GGA-PBEsol gives tetragonal Cs2GeCl5I (I4mm) (-0.75% (110) biaxial strain) a strain-induced change in total energy of 0.206 meV atom⁻¹ and an average in-plane stress (tensile positive) of -0.141 GPa.

PBEsol+D3(BJ) predicts that zinc-blende boron monophosphide (F-43m) (+1.5% [110]/[001] shear strain) has a strain-induced change in total energy of 1.544 meV atom⁻¹ and a σ_shear of 2.913 GPa.